When β-Si3N4 (under biaxial strain of -2.25% in the (10-10) plane, other dimensions fixed) is calculated with HSE06@PBE, the theoretical E_gap is 6.1 eV. Experimentally, unstrained Si3N4 (amorphous) has a band gap of 5.0 eV (298 K).
When Rb2NiTe2 [Immm, #71] (+1% axial strain in the [010] direction) is calculated with RPBE, the theoretical E_gap is 0.4 eV.
When In3Ga3P4Sb2 [P3m1] is calculated with revPBE, the theoretical E_gap is 0.0 eV.
When alpha-SnSe is calculated with SCAN (remark: doubtful), the theoretical E_gap is 0.8 eV. Measurements on it find a band gap of 0.9 eV (orthorhombic).